DFT results

Task: estimate the DFT-PBEsol result for Ge grain-boundary diffusion in fcc Cu along the Σ5 (210)[001] symmetric tilt boundary (remark: the same calculation in r2SCAN missed its lab check).
Answer: activation energy including any defect formation (along [001]) 0.97 eV, activation energy including any defect formation (along [1-20]) 0.99 eV, activation energy in the easiest direction minus the bulk's -0.91 eV and activation energy in the easiest direction minus the bulk's, plus the segregation energy -1.32 eV

Q: What does DFT-PBEsol give for S grain-boundary diffusion in fcc Ag along the Σ5 (310)[001] symmetric tilt boundary (remark: the same calculation in r2SCAN missed its lab check)?
A: The activation energy including any defect formation (along [001]) is 0.45 eV.

Q: What does DFT-r2SCAN give for lattice diffusion of H in fcc Rh (remark: this method missed its lab check)?
A: The activation energy including any defect formation is 0.38 eV.

Task: estimate the RPBE result for Pd GB diffusion in fcc Au (along the Σ7 (321)[-111] symmetric tilt GB) (remark: the same calculation in r2SCAN missed its lab check; may depend on the cell's width).
Answer: activation energy including any defect formation (along [1-45]) 0.85 eV, activation energy in the easiest direction minus the bulk's -0.36 eV and activation energy in the easiest direction minus the bulk's, plus the segregation energy -0.32 eV

Task: estimate the DFT-r2SCAN result for ruthenium self-diffusion along the symmetric [1-100] tilt grain boundary on the (11-21) plane in hcp Ru (remark: this method missed its lab check).
Answer: activation energy including any defect formation (along [1-100]) 3.09 eV, activation energy including any defect formation (along [11-2-6]) 3.20 eV and activation energy in the easiest direction minus the bulk's -2.18 eV

Q: What does DFT-PBEsol give for migration of O atoms through the bulk molybdenum lattice (remark: the same calculation in r2SCAN missed its lab check; the saddle lies below the minimum in this method, so it's no true barrier)?
A: The activation energy including any defect formation is -0.07 eV.

Q: What does DFT-r2SCAN give for Al self-diffusion along the Σ7 (321)[-111] symmetric tilt grain boundary in fcc Al (remark: this method missed its lab check)?
A: The activation energy including any defect formation (along [-111]) is 0.75 eV, the activation energy including any defect formation (along [1-45]) is 0.75 eV and the activation energy in the easiest direction minus the bulk's is -0.76 eV.